We ran SevenNet-0 (machine-learned potential) on La2 O5 Te2 Zr2 in I4/mmm and found that its B_0 is 73 GPa.
When Va_H (q = 0) in Ca2 H6 Li1 Tc1 in Fm-3m (40-atom supercell, referenced to the pure elements) is calculated with r2SCAN+rVV10, the defect formation energy is 1.79 eV.
We ran HSE06 on a (010) slab of Ga2 Mg1 Zn6 in Immm (d_slab = 11.1 Å) (remark: doubtful: it includes the strain energy of another functional's geometry) and found that its specific surface energy is 0.83 J/m2.
When the (100) surface of Rb2AgVSe4 in Fddd (7.4 Å film) is calculated with r2SCAN+rVV10, the electron affinity is 4.07 eV.